- a-InGaZnO4 at a low density of 4.75 g/cm³, O atom (bonded to 1 In, 1 Ga and 1 Zn; 3.80 Å from the defect) at an O vacancy holding two H (charge +2; as one H on metal and a hydroxyl; the missing O was bonded to 1 In and 3 Zn; nearest metals Zn at 1.9 Å, In at 1.9 Å, Zn at 2.0 Å, Zn at 3.1 Å and Zn at 3.2 Å): LAK on r²SCAN geometries (remark: such values missed their lab check; a learned potential made the glass) ¹⁷O quadrupole coupling C_Q (eQV_zz/h) 3.94 MHz
- amorphous phase of In-Ga-Zn-O with 4:2:3 cation stoichiometry, O atom (bonded to 2 In and 1 Ga; 3.18 Å from the defect) at interstitial H (charge +1; as a hydroxyl; nearest metals In at 2.7 Å, Ga at 2.7 Å, In at 2.8 Å, In at 2.8 Å and Ga at 3.2 Å): LAK on r²SCAN geometries (remark: such values missed their lab check; a learned potential made the glass; the sign means little, as η is near 1) ¹⁷O quadrupole coupling C_Q (eQV_zz/h) 2.93 MHz
- amorphous phase of In-Ga-Zn-O with 3:1:1 cation stoichiometry, O atom (bonded to 2 In and 1 Ga; 2.95 Å from the defect) at an O vacancy (charge 0; the missing O was bonded to 3 In and 1 Ga; nearest metals In at 2.1 Å, In at 2.1 Å, Ga at 2.2 Å, In at 2.4 Å and In at 2.6 Å): r2SCAN meta-GGA (remark: such values missed their lab check; a learned potential made the glass; it may ionize in a larger cell) ¹⁷O quadrupole coupling C_Q (eQV_zz/h) 4.02 MHz, asymmetry parameter of the nuclear quadrupole interaction 0.26
- amorphous phase of In-Ga-Zn-O with 1:3:2 cation stoichiometry, O atom (bonded to 1 Ga and 3 Zn at 1.85 to 2.16 Å), defect-free, quenched sample 1: HSE06 on r²SCAN geometries (remark: such values missed their lab check; a learned potential made the glass) ¹⁷O quadrupole coupling C_Q (eQV_zz/h) -2.54 MHz
- amorphous In2O3, O atom (bonded to 3 In; 3.04 Å from the defect) at an O vacancy holding one H (charge -1; as H on metal; the missing O was bonded to 3 In; nearest metals In at 1.8 Å, In at 1.9 Å, In at 2.2 Å, In at 3.5 Å and In at 3.5 Å): HSE06 on r²SCAN geometries (remark: such values missed their lab check; a learned potential made the glass; it may ionize in a larger cell; metals trap two of the electrons, and in HSE06 such forms are almost never as stable as charge +1) ¹⁷O quadrupole coupling C_Q (eQV_zz/h) 5.63 MHz
- amorphous InGaO_x (In/Ga = 1/1), O atom (bonded to 2 In and 2 Ga; 3.09 Å from the defect) at interstitial H (charge -1; as H on metal; nearest metals In at 1.9 Å, In at 2.0 Å, Ga at 2.6 Å, In at 2.9 Å and Ga at 3.4 Å): HSE06 on r²SCAN geometries (remark: such values missed their lab check; a learned potential made the glass; usually not the lowest form at this charge; includes a lasting rearrangement of the glass) ¹⁷O quadrupole coupling C_Q (eQV_zz/h) 2.37 MHz
- amorphous phase of In-Ga-Zn-O with 2:1:1 cation stoichiometry, O atom (bonded to 2 In and 1 Ga; 2.26 Å from the defect) at an O vacancy holding two H (charge +2; as one H on metal and a hydroxyl; the missing O was bonded to 4 In; nearest metals In at 2.0 Å, In at 2.3 Å, In at 2.4 Å, In at 2.7 Å and In at 3.6 Å): LAK on r²SCAN geometries (remark: such values missed their lab check; a learned potential made the glass) ¹⁷O quadrupole coupling C_Q (eQV_zz/h) 4.54 MHz
- amorphous phase of In-Ga-Zn-O with 2:2:1 cation stoichiometry, O atom (bonded to 1 In, 1 Ga and 2 Zn at 1.88 to 2.25 Å), defect-free, quenched sample 2: r²SCAN with semicore states (remark: such values missed their lab check; a learned potential made the glass) ¹⁷O quadrupole coupling C_Q (eQV_zz/h) -1.93 MHz
- amorphous In-Ga oxide (In:Ga = 1:5), O atom (bonded to 3 Ga; 2.55 Å from the defect) at interstitial H (charge +1; as a hydroxyl; nearest metals Ga at 2.4 Å, Ga at 2.5 Å, In at 2.5 Å, Ga at 2.8 Å and Ga at 2.9 Å): LAK on r²SCAN geometries (remark: such values missed their lab check; a learned potential made the glass) ¹⁷O quadrupole coupling C_Q (eQV_zz/h) 5.38 MHz
- amorphous In-Ga-Zn oxide (In:Ga:Zn = 1:3:6), O atom (bonded to 1 In and 2 Zn; 2.76 Å from the defect) at an O vacancy holding one H (charge -1; as H on metal; the missing O was bonded to 1 In, 2 Ga and 1 Zn; nearest metals Ga at 1.7 Å, Ga at 1.7 Å, Zn at 1.9 Å, In at 2.6 Å and Ga at 3.2 Å): r2SCAN meta-GGA (remark: such values missed their lab check; a learned potential made the glass; metals trap two of the electrons, and in HSE06 such forms are almost never as stable as charge +1) ¹⁷O quadrupole coupling C_Q (eQV_zz/h) 5.55 MHz, asymmetry parameter of the nuclear quadrupole interaction 0.14
- amorphous In-Ga-Zn oxide (In:Ga:Zn = 1:2:1), O atom (bonded to 1 In, 1 Ga and 2 Zn; 3.14 Å from the defect) at interstitial H (charge -1; as H on metal; nearest metals Zn at 1.7 Å, Ga at 1.9 Å, Zn at 2.6 Å, Ga at 2.9 Å and In at 3.0 Å): LAK on r²SCAN geometries (remark: such values missed their lab check; a learned potential made the glass; usually not the lowest form at this charge; includes a lasting rearrangement of the glass) ¹⁷O quadrupole coupling C_Q (eQV_zz/h) 2.14 MHz
- amorphous In-Ga-Zn oxide (In:Ga:Zn = 2:1:2), O atom (bonded to 1 In and 3 Zn; 3.33 Å from the defect) at an O vacancy holding two H (charge +2; as one H on metal and a hydroxyl; the missing O was bonded to 2 In and 2 Zn; nearest metals In at 2.2 Å, In at 2.6 Å, Zn at 2.7 Å, Zn at 3.0 Å and In at 3.8 Å): r2SCAN meta-GGA (remark: such values missed their lab check; a learned potential made the glass; the structure isn't a minimum in HSE06) ¹⁷O quadrupole coupling C_Q (eQV_zz/h) -3.06 MHz, asymmetry parameter of the nuclear quadrupole interaction 0.80